Calculated properties

Task: estimate the r2SCAN on HSE06 geometries result for O-site N (N_O) in hexagonal La2O3 in No. 164 (charge 0, spin 1/2, on the O site with 6 La at a mean 2.73 Å, about D3d symmetry, nucleus: La with 7 O at 2.36 to 2.74 Å, 4.78 Å from the atom with the most spin, mean of 6 alike) (remark: the isotropic part lacks core polarization).
Answer: isotropic HFCC for lanthanum-139 0.79 MHz and anisotropic HF constant b of ¹³⁹La (defined by A∥ = a + 2b) 0.26 MHz